First-principles data

formula	symmetry	theory	net moment [μB/atom]
rhombohedral Ta2Cr3Al	R-3m	r²SCAN	0.0
orthorhombic Tl2PbPaCl8	Pmmm	r2SCAN+rVV10	0.0
trigonal ordered NiSe0.5S0.5	P3m1	r²SCAN	0.0
orthorhombic CuTiTaS4	Imma	r²SCAN	0.0
triclinic LiEu4Ti3O12	P-1	r²SCAN	1.2
MnSc3N4	Cmmm	r²SCAN	0.0
monoclinic Y2CoCrO6	P21/c	r2SCAN+U	0.3
monoclinic K2TlUTe4	P2/m	r2SCAN+rVV10	0.0
tetragonal Fe5ZnAl2	I4/mmm	r²SCAN	1.5
RbLiMnSe2	I-4m2	r2SCAN+rVV10	0.0
monoclinic Ag2MgZr2F14	C2/m	r²SCAN	0.0
monoclinic Rb8O5	C2/m	r2SCAN+rVV10	0.0